Simulation summary

1. m-HfO₂, gold on the hafnium site, defect charge -2, electron spin 1/2, point symmetry ~C1: HSE06 hybrid DFT net spin on all the Au atoms 0.55 electrons, net spin on all the Hf atoms 0.02 electrons, net spin on all the O atoms 0.43 electrons